DFT results

Compound	Symmetry	System	Method	Remark	Result
α-SnO	-	substitutional Sr impurity at the Sn site	r²SCAN+rVV10	-	nearest-neighbour distance d$_{NN}$ of Sr (neighbour: O), charge 0 2.44 angstrom; distance of the Sr atom from the lattice site, charge 0 0.15 angstrom
rhombohedral BaTiO$_{3}$	-	substitutional Sr impurity at the Ti site	DFT-HSE06	-	nearest-neighbour distance d$_{NN}$ of Sr (neighbour: O), charge -1 2.29 angstrom; distance of the Sr atom from the lattice site, charge -1 0.10 angstrom; nearest-neighbour distance d$_{NN}$ of Sr (neighbour: O), charge -2 2.28 angstrom; distance of the Sr atom from the lattice site, charge -2 0.13 angstrom
rutile SnO2	P42/mnm	Sr on Sn's site	DFT-r2SCAN	-	nearest-neighbour distance d$_{NN}$ of Sr (neighbour: O), charge 0 2.22 angstrom; distance of the Sr atom from the lattice site, charge 0 0.53 angstrom; nearest-neighbour distance d$_{NN}$ of Sr (neighbour: O), charge -1 2.26 angstrom; distance of the Sr atom from the lattice site, charge -1 0.09 angstrom; nearest-neighbour distance d$_{NN}$ of Sr (neighbour: O), charge -2 2.26 angstrom; distance of the Sr atom from the lattice site, charge -2 0.01 angstrom
quartz (SiO$_{2}$)	P3$_{2}$21, #154	substitutional Sr impurity at the Si site	DFT-HSE06	this charge state isn't settled	nearest-neighbour distance d$_{NN}$ of Sr (neighbour: O), charge +4 2.39 angstrom; distance of the Sr atom from the lattice site, charge +4 2.27 angstrom; nearest-neighbour distance d$_{NN}$ of Sr (neighbour: O), charge +3 2.20 angstrom; distance of the Sr atom from the lattice site, charge +3 2.00 angstrom; nearest-neighbour distance d$_{NN}$ of Sr (neighbour: O), charge +1 2.32 angstrom; distance of the Sr atom from the lattice site, charge +1 1.75 angstrom
monoclinic ZrO2	P21/c	Sr on Zr's site	DD-RSH-CAM	this charge state isn't settled	nearest-neighbour distance d$_{NN}$ of Sr (neighbour: O), charge +2 2.31 angstrom; distance of the Sr atom from the lattice site, charge +2 0.74 angstrom; nearest-neighbour distance d$_{NN}$ of Sr (neighbour: O), charge +1 2.30 angstrom; distance of the Sr atom from the lattice site, charge +1 0.27 angstrom; nearest-neighbour distance d$_{NN}$ of Sr (neighbour: O), charge 0 2.29 angstrom; distance of the Sr atom from the lattice site, charge 0 0.19 angstrom
bixbyite In$_{2}$O$_{3}$	-	substitutional Sr impurity at the In site, site 8a, first coordination shell 6 × O, average site–O distance 2.18 Å	DD-RSH-CAM	this charge state isn't settled	nearest-neighbour distance d$_{NN}$ of Sr (neighbour: O), charge 0 2.37 angstrom; distance of the Sr atom from the lattice site, charge 0 0.09 angstrom; nearest-neighbour distance d$_{NN}$ of Sr (neighbour: O), charge -1 2.42 angstrom; distance of the Sr atom from the lattice site, charge -1 0.00 angstrom
hexagonal La2O3	P-3m1	Sr on La's site	DFT-r2SCAN	-	nearest-neighbour distance d$_{NN}$ of Sr (neighbour: O), charge +1 2.36 angstrom; distance of the Sr atom from the lattice site, charge +1 0.29 angstrom; nearest-neighbour distance d$_{NN}$ of Sr (neighbour: O), charge -1 2.43 angstrom; distance of the Sr atom from the lattice site, charge -1 0.01 angstrom
α-Al$_{2}$O$_{3}$	-	substitutional Sr impurity at the Al site	DFT-r2SCAN	-	nearest-neighbour distance d$_{NN}$ of Sr (neighbour: O), charge 0 2.14 angstrom; distance of the Sr atom from the lattice site, charge 0 0.51 angstrom; nearest-neighbour distance d$_{NN}$ of Sr (neighbour: O), charge -1 2.14 angstrom; distance of the Sr atom from the lattice site, charge -1 0.49 angstrom
monoclinic HfO$_{2}$	-	substitutional Sr impurity at the Hf site	DD-RSH-CAM	-	nearest-neighbour distance d$_{NN}$ of Sr (neighbour: O), charge +2 2.29 angstrom; distance of the Sr atom from the lattice site, charge +2 0.74 angstrom; nearest-neighbour distance d$_{NN}$ of Sr (neighbour: O), charge +1 2.24 angstrom; distance of the Sr atom from the lattice site, charge +1 0.24 angstrom; nearest-neighbour distance d$_{NN}$ of Sr (neighbour: O), charge 0 2.26 angstrom; distance of the Sr atom from the lattice site, charge 0 0.18 angstrom
ordered inverse spinel Zn$_{2}$SnO$_{4}$	P4$_{1}$22, #91	substitutional Sr impurity at the Sn site	DFT-r2SCAN	-	nearest-neighbour distance d$_{NN}$ of Sr (neighbour: O), charge 0 2.31 angstrom; distance of the Sr atom from the lattice site, charge 0 0.34 angstrom; nearest-neighbour distance d$_{NN}$ of Sr (neighbour: O), charge -1 2.30 angstrom; distance of the Sr atom from the lattice site, charge -1 0.21 angstrom; nearest-neighbour distance d$_{NN}$ of Sr (neighbour: O), charge -2 2.33 angstrom; distance of the Sr atom from the lattice site, charge -2 0.18 angstrom
B-Ta$_{2}$O$_{5}$	C2/c, #15	substitutional Sr impurity at the Ta site	DD-RSH-CAM	-	nearest-neighbour distance d$_{NN}$ of Sr (neighbour: O), charge -3 2.24 angstrom; distance of the Sr atom from the lattice site, charge -3 0.17 angstrom